Task: estimate the GGA-PBEsol result for Ba2SrP2O8 [R-3m].
Answer: heat of formation -3.01 eV per atom

Q: What does revPBE give for tetragonal WTeO₆ [P4mm, #99] (remark: doubtful: it includes the strain energy of another functional's geometry)?
A: The heat of formation is -1.21 eV per atom.

Q: What does r²SCAN give for hexagonal CoAg [P6̄m2, #187] (remark: doubtful: it includes the strain energy of another functional's geometry)?
A: The heat of formation is 0.41 eV per atom.

Q: What does GGA-PBE give for rhombohedral InGa₂Al₂P₅ [R3m, #160]?
A: The heat of formation is -0.47 eV per atom.